DFT results

rev-vdW-DF2//r2SCAN+rVV10 gives the reaction MoO2Cl2 → MoO2Cl* + Cl* at a full inhibitor layer of ethanethiol (bound by EtSH → C2H5S* + ½ H2; 5.9 per nm²) on bare (110) face of molybdenum (1.54 nm² cell) (remark: not checked against measurements) a reaction energy (from the separated reactants to the adsorbed products) of -1.85 eV.

HSE06 hybrid DFT gives Fe on Si's site in beta-Si3N4 (space group P63/m) (charge -2, spin 2, about Cs symmetry, nucleus: N with 2 Si at 1.64 to 1.65 Å and 1 Fe at 1.95 Å, 1.95 Å from the atom with the most spin, mean of 2 alike) a net p spin on the atom (in its PAW sphere) of 0.025 electrons.

r2SCAN+rVV10 predicts that a free-standing (111) slab of polar orthorhombic (Pca21) HfO₂ with 5 cation layers (polar axis c, in-plane lattice relaxed, with areas as cut, with 1 × (OH⁻ added on the positive face and H⁺ added on the negative face) per 45 Å² cell) (remark: not checked against measurements) has a mean bond length in cation layer 1 (counted from the polarization's positive face) of 2.131 Å, a mean bond length in cation layer 2 (counted from the polarization's positive face) of 2.123 Å, a mean bond length in cation layer 3 (counted from the polarization's positive face) of 2.121 Å, a mean bond length in cation layer 4 (counted from the polarization's positive face) of 2.120 Å and a mean bond length in cation layer 5 (counted from the polarization's positive face) of 2.099 Å.

r2SCAN+rVV10 gives a free-standing (110) film of 10 cation layers cut from rock salt (Fm-3m) MgO (2×2 cell, with 2 HCl taken up on each face per 50 Å² cell) (remark: not checked against measurements; sensitive to the arrangement of H; the k-mesh can miss a band edge) an electron affinity (from the bulk band edge, mean of both faces) of 2.23 eV.

transition-state theory on rev-vdW-DF2//r2SCAN+rVV10 predicts that the reaction Ru(chd)(CO)3 → Ru(chd)(CO)2* + CO* (Ru(chd)(CO)3 = tricarbonyl(1,3-cyclohexadiene)ruthenium) at a full inhibitor layer of butanethiol (bound by BuSH → C4H9S* + ½ H2; 5.7 per nm²), less one molecule per cell, on bare (0001) face of ruthenium (1.57 nm² cell, gas at 10 Pa) (remark: not checked against measurements; from a constrained structure, not a true saddle; other bonds change too; the inhibitors move aside, over an unknown barrier; the top may be a constrained point on the way into the layer; with estimated vibrations) has a log10 of the net rate per site in s⁻¹, ignoring competing reactions (150 °C) of -18.8, a log10 of the net rate per site in s⁻¹, ignoring competing reactions (250 °C) of -15.9 and a log10 of the net rate per site in s⁻¹, ignoring competing reactions (350 °C) of -13.9.

r2SCAN meta-GGA predicts that titanium at the Σ3 (112)[11̄0] symmetric tilt grain boundary in fcc copper (most stable site, one solute atom per 0.63 nm²) has a shortest Ti-Cu distance from the solute of 2.51 Å, a Bader charge of the Ti solute of 1.42 e, a Hirshfeld magnetic moment of the Ti solute of 0.00 μB and a Voronoi volume of the Ti solute of 13.2 Å³.

rev-vdW-DF2//r2SCAN+rVV10 gives the reaction Hf(CH3COO)* + F* + CH3COOH(g) → Hf(CH3COO)2* + HF(g) at a top Hf atom (originally bonded to 6 F) on (100) HfF₄ (1.52 nm² cell) (remark: not checked against measurements) a reaction energy of the ligand's uptake of -0.31 eV.

RPBE//rev-vdW-DF2 gives the reaction Ti(N(CH3)2)2* + H* → Ti(N(CH3)2)* + HN(CH3)2* on Si-terminated C49-TiSi2(021) (axes a < c < b) (remark: the saddle is only one stage's, and another may be higher; DFT didn't follow the whole path) an activation barrier from the separately adsorbed reactants of 1.35 eV.

r2SCAN-D4//PBE0-D3(BJ) predicts that the gas-phase reaction Ni(dmap)2 → Ni(dmap) + dmap (dmap: 1-dimethylamino-2-propoxide) (remark: not checked against measurements; a ground state's spin is unsure) has a reaction enthalpy at 298 K of 432.1 kJ/mol.

GGA-PBEsol predicts that the P21/c monoclinic phase of HfO₂ with Si dopants occupying 6.25% of cation sites (clamped to the polar phase's (111) plane at +1% biaxial strain, in its own lowest orientation, one quasi-random Hf30Si2O64 cell) (remark: not checked against measurements; the monoclinic phase is strongly distorted) has a calculated band gap (counting any defect levels) of 4.5 eV.

B2GP-PLYP-D3(BJ)//ωB97X-D3(BJ) gives non-resonant production of the Pd⁺/Cl⁻ ion pair by electron impact on gaseous PdCl (remark: not checked against measurements) a thermochemical threshold energy at 0 K of 7.57 eV.

r2SCAN+rVV10 predicts that MeOH adsorbed on a free monolayer of MoS2, with one top S in 16 missing (coverage 0.72 per nm², intact) has a shortest nonbonded distance from adsorbate H to surface S of 2.79 Å, a largest change in C-H bond length on adsorption of -0.006 Å, a largest change in O-H bond length on adsorption of 0.004 Å and a largest change in C-O bond length on adsorption of 0.003 Å.

scalar-relativistic CCSD(T) gives an isolated pair of neutral Pd and Xe atoms (lowest electronic state found, head-on collision, by centre-of-mass energy) (remark: not checked against measurements) a distance of closest approach (at 1 eV) of 2.098 Å, a distance of closest approach (at 3 eV) of 1.955 Å, a distance of closest approach (at 10 eV) of 1.736 Å, a distance of closest approach (at 30 eV) of 1.500 Å, a distance of closest approach (at 100 eV) of 1.229 Å and a distance of closest approach (at 3000 eV) of 0.524 Å.

HSE06 on r2SCAN geometries gives an O vacancy holding one H (charge 0; with one electron trapped on metals) in Ga-Zn-O in the amorphous phase (Ga:Zn at. ratio 1:5) (remark: not checked against measurements; a learned potential made the glass; such forms are almost never the stable ones; some sites may ionize in a larger cell; some sites aren't minima in HSE06) a standard deviation of the whole ESR pattern from In, Ga and H hyperfine splittings (mean over 11 sites) of 37.7 mT, a standard deviation of the whole ESR pattern from In, Ga and H hyperfine splittings (lowest of 11 sites) of 0.8 mT, a standard deviation of the whole ESR pattern from In, Ga and H hyperfine splittings (highest of 11 sites) of 89.1 mT and a scatter (1σ) of the standard deviation of the whole ESR pattern from In, Ga and H hyperfine splittings (over 11 sites) of 35.0 mT.

PBE0-D3(BJ) gives gaseous In(OEt) a dipole moment of 1.44 D, a HOMO energy of -6.66 eV, a calculated HOMO-LUMO gap of 5.33 eV, a zero-point energy of 180.3 kJ/mol, a standard entropy at 298 K of 329 J/(mol K) and a harmonic wavenumber of the strongest infrared band of 1179 cm-1.

transition-state theory on optB88-vdW//r2SCAN+rVV10 predicts that MoO2Cl2 adsorbed on a full inhibitor layer of 1,2,4-triazole (bound by triazole + OH* → C2H2N3* + H2O; 2.7 per nm²), less one molecule per cell, on amorphous Al₂O₃ with 7.2 OH/nm² (1.11 nm² cell, gas at 10 Pa) (remark: not checked against measurements; one patch of a glass that a learned potential made; the slab has a lower form; with estimated vibrations) has a log10 of the equilibrium fractional coverage by the intact molecule, ignoring reactions (400 °C) of -1.9.

GGA-PBEsol predicts that Sb on the Si site (Sb_Si) in fluorite-type CoSi₂ (remark: not checked against measurements) has a change in formation energy at a hydrostatic volume change of -1.5% of 180 meV, a change in formation energy at a hydrostatic volume change of +1.5% of -174 meV, a change in formation energy at -2% biaxial strain in the (001) plane of 212 meV, a change in formation energy at +2% biaxial strain in the (001) plane of -160 meV, a change in formation energy at -1% strain under uniaxial stress along [100] of 31 meV and a change in formation energy at +1% strain under uniaxial stress along [100] of -26 meV.

transition-state theory on rev-vdW-DF2//r2SCAN+rVV10 gives the reaction H* + H* → H2(g) (recombinative desorption) at the two atoms of one dimer (Si-H and Si-H) on Si(001)-2x1:H containing one C atom in the subsurface position right below the reaction site (2.36 nm² cell) (remark: r2SCAN+rVV10 missed its lab check on barriers) a log10 of the rate constant of crossing the barrier in s⁻¹ (400 °C) of -4.7, a log10 of the rate constant of crossing the barrier in s⁻¹ (600 °C) of -0.6, a log10 of the rate constant of crossing the barrier in s⁻¹ (800 °C) of 2.1 and a log10 of the rate constant of crossing the barrier in s⁻¹ (1000 °C) of 3.9.

scalar-relativistic r2SCAN gives the Be–Ir pair (neutral atoms, isolated) (lowest electronic state found, classical scattering by the repulsive part of the potential, Be striking Ir at rest, by laboratory energy) (remark: not checked against measurements) a nuclear stopping cross section (at 105 eV) of 21.0 eV Å², a nuclear stopping cross section (at 314 eV) of 36.0 eV Å², a nuclear stopping cross section (at 1047 eV) of 56.9 eV Å² and a nuclear stopping cross section (at 3141 eV) of 75.8 eV Å².

ωB97M-V/SMD//B3LYP-D4 gives the aqueous-phase attack of the H₂PO₄⁻ ion that cleaves the Si–N bond of SiF₃-N(SiH₃)₂ (a cluster representing silicon nitride) (3 further explicit waters, etchant at 1 mol/L, associative path) (remark: this method missed its lab check; the change with temperature is unreliable; another path, with a much lower barrier, may be taken instead; ωB97M-V's Si-N barriers are far below those from measured etch rates) a Gibbs energy barrier at 80 °C (largest rise from the reactants or any minimum reached first) of 45.5 kJ/mol, a log10 of the Eyring rate per bond in s⁻¹ (80 °C, 1 mol/L of etchant) of 6.1, a Gibbs energy barrier at 160 °C (largest rise from the reactants or any minimum reached first) of 62.3 kJ/mol and a log10 of the Eyring rate per bond in s⁻¹ (160 °C, 1 mol/L of etchant) of 5.4.

GGA-PBEsol gives the P21/c monoclinic phase of Hf₀.₅Zr₀.₅O₂ with Ce dopants occupying 6.25% of cation sites (clamped to the polar phase's (001) plane at -2% biaxial strain, in its own lowest orientation, one quasi-random Hf15Zr15Ce2O64 cell) (remark: not checked against measurements) a shortest edge of the pseudocubic cell of 4.960 Å, a middle edge of the pseudocubic cell of 5.155 Å and a longest edge of the pseudocubic cell of 5.388 Å.

r2SCAN meta-GGA predicts that NiAl (space group Pm-3m) (in shear on (110) along [1-11], other stresses relaxed) (remark: not checked against measurements) has an engineering shear strain at the peak stress of 33.9 %.

rev-vdW-DF2 gives SiMe2(NMe2)2 adsorbed on Ir(111), with a quarter layer of O in fcc hollows (2×2) (coverage 0.98 per nm², intact) a shortest bond from adsorbate H to surface Ir of 1.91 Å.

r2SCAN+rVV10//PBE0-D3(BJ) gives the gas-phase reaction Al(N(CH3)2)2(iPr-amd) → Al(CH3CH(CH2)NC(CH3)NCH(CH3)CH3)(N(CH3)2) + HN(CH3)2 (iPr-amd: N,N'-diisopropylacetamidinate) (remark: the same calculation in ωB97M-V missed its lab check on main-group barriers; the saddle lies below the separated products) an activation enthalpy at 298 K (one step) of 202.8 kJ/mol.

optB88-vdW//rev-vdW-DF2 predicts that SiCl₃I(ads) → SiCl₂I(ads) + Cl(ads) on Si-terminated PtSi(011) (axes b < a < c) (remark: the same calculation in rev-vdW-DF2 missed its lab check; further bonds break past the saddle) has an activation barrier from the adsorbed reactant of 0.42 eV and an energy of the transition state relative to the gas-phase reactant of -0.18 eV.

RPBE predicts that NiAl(110) / SiO₂(0001) α-quartz (O-terminated) coincidence interface containing interstitial N (one solute atom per 1.74 nm², matched at 15:8 surface cells, rotated by 30°, SiO2 strained by 2.9% and 0.8%) (remark: not checked against measurements; an idealized interface, with no sites tried inside the SiO2; the partner has distorted) has a segregation energy from an interstitial site in bulk NiAl (negative if bound) (most stable site) of -2.41 eV.

B2GP-PLYP-D3(BJ)//ωB97X-D3(BJ) gives the polar dissociation of an isolated InBr₃ molecule to InBr₂⁺ and Br⁻ by electron impact (remark: not checked against measurements) a thermochemical threshold energy at 0 K of 7.69 eV.

r2SCAN meta-GGA predicts that a freestanding 1.84 nm (010) film of orthorhombic NiSi (space group Pnma) (11 atomic layers, with 3.5 N atoms/nm² adsorbed in an ordered layer on the top face, 300 K, current along [001]) (remark: not checked against measurements) has a ballistic conductance per width of 7.93 G₀/nm, a ballistic conductance per cross-sectional area of 0.334 ×10¹⁵ S/m², a ratio to the bulk's ballistic conductance per area of 0.666, a ratio to the bulk's conductivity (at the same constant relaxation time) of 0.417 and a ratio to the clean film's ballistic conductance (along the same crystal direction) of 0.760.

r2SCAN+rVV10 on rescaled rev-vdW-DF2 geometries gives one Ag atom filling a single Nb vacancy 3.3 Å beneath the Si-terminated (101̄2) facet of NbSi₂ (remark: the same calculation in rev-vdW-DF2 missed its lab check on pure metals) a substitution energy (Ag taken from solid Ag, Nb returned to solid Nb) of 3.51 eV and a segregation energy (from the like site 4.1 Å deep, negative if this site is favored) of -0.37 eV.

r2SCAN meta-GGA gives a Zn atom (bonded to 5 O; 3.72 Å from the defect) at an O vacancy holding two H (charge 0; as two H on metals; the missing O was bonded to 1 Ga and 3 Zn; nearest metals Ga at 1.9 Å, Zn at 2.0 Å, Zn at 2.0 Å, Zn at 2.3 Å and Ga at 3.4 Å) in a-In–Ga–Zn–O with cation ratio In:Ga:Zn = 1:3:6 (remark: not checked against measurements; a learned potential made the glass; with the core hole its sign may differ) an initial-state Zn 1s binding-energy shift (relative to its element's mean in the defect-free film) of 0.03 eV and an initial-state Zn 1s binding-energy shift (relative to the same atom without the defect) of 0.09 eV.

ωB97X-D3(BJ) gives gaseous In(NHMe)3⁺ (doublet, cation of: tris(methylamido)indium) a shortest In-N distance (center to ligand) of 1.950 Å, a longest In-N distance (center to ligand) of 2.260 Å, a smallest N-In-N angle of 98 degrees and a largest N-In-N angle of 156 degrees.

HSE06 hybrid DFT predicts that an O vacancy with added 2 H near the interface of orthorhombic Hf0.5Zr0.5O2(100) on amorphous SiO2 (0.3 Å into the orthorhombic Hf0.5Zr0.5O2 from interface 1) (remark: one site in one model; the passivant doesn't stay bonded at the defect; not checked against measurements) has a binding energy (positive if bound) relative to 2 separate atoms of interstitial H 2.8 Å into the amorphous SiO2 (Fermi level at the VBM of orthorhombic Hf0.5Zr0.5O2) of 0.01 eV and a binding energy (positive if bound) relative to 2 separate atoms of interstitial H 2.8 Å into the amorphous SiO2 (Fermi level at mid-gap of orthorhombic Hf0.5Zr0.5O2) of 0.01 eV.